Computed values

[TASK on r2SCAN geometries] N-doped 4H-SiC (P6₃mc, 1.3×10²¹ cm⁻³, 2.78% of Si sites substituted), ordered neutral k-site dopants, 4 C neighbors, undoped-host lattice (r2SCAN), site sym. m, w/o SOC (remark: not checked against measurements; another form is close in energy, and other methods may prefer it; the valence band edge is ill-defined): calculated mean energy of the majority-spin N p level in the gap (above the valence band edge) = 1.04 eV, calculated bottom of the majority-spin N p level in the gap (above the valence band edge) = 0.74 eV, calculated top of the majority-spin N p level in the gap (above the valence band edge) = 1.19 eV, occupation of the majority-spin N-p level between the VBM and CBM = 100 %, share on N of the majority-spin N p level in the gap = 34 %